Computed values

At the PBEsol level, Be-substituted wurtzite ZnO (8.33% cation-site substitution) ((0001) layer biaxially strained by -3%, one quasi-random Zn44Be4O48 structure, one polar domain) (remark: not checked against measurements) shows a stress-form piezoelectric constant (e33) of 0.88 C m⁻², a stress-form piezoelectric constant (e31) of -0.85 C m⁻², a stress-form piezoelectric constant (e15) of -0.61 C m⁻² and an e31,f of -1.24 C m⁻².
According to LDA, Ca and Ti co-doped wurtzite AlN (8.33% and 8.33% of cation sites, respectively) ((0001) layer biaxially strained by -2%, one quasi-random Al40Ca4Ti4N48 structure, one polar domain) (remark: not checked against measurements) has a stress-form piezoelectric constant (e33) of 1.40 C m⁻², a stress-form piezoelectric constant (e31) of -0.69 C m⁻², a stress-form piezoelectric constant (e15) of -0.51 C m⁻² and an e31,f of -1.22 C m⁻².
At the PBEsol level, Mg-substituted wurtzite ZnO (16.7% cation-site substitution) ((0001) layer biaxially strained by +1%, one quasi-random Zn40Mg8O48 structure, one polar domain) (remark: not checked against measurements) shows a stress-form piezoelectric constant (e33) of 1.46 C m⁻², a stress-form piezoelectric constant (e31) of -0.57 C m⁻², a stress-form piezoelectric constant (e15) of -0.44 C m⁻² and an e31,f of -1.38 C m⁻².
According to r²SCAN, Zn and Zr co-doped wurtzite GaN (12.5% and 12.5% of cation sites, respectively) (fully relaxed, single Ga36Zn6Zr6N48 SQS, single domain) (remark: not checked against measurements) has a stress-form piezoelectric constant (e33) of 1.56 C m⁻², a stress-form piezoelectric constant (e31) of -0.57 C m⁻², a stress-form piezoelectric constant (e15) of -0.26 C m⁻² and an e31,f of -1.18 C m⁻².